## In2BP2As (space group #119)
PET-OMat-S (machine-learned potential) results
elastic stiffness c11: 106.5 GPa
elastic stiffness c12: 46.09 GPa
elastic stiffness c13: 57.83 GPa
elastic stiffness c33: 125.4 GPa
elastic stiffness c44: -5.24 GPa

## K2CuAuBr6 (space group #139), keeping the K2CuAuCl6 lattice
DFT-LDA results
mean density of states in a window of roughly ±0.2 eV centred on EF: 0.164 states/eV per atom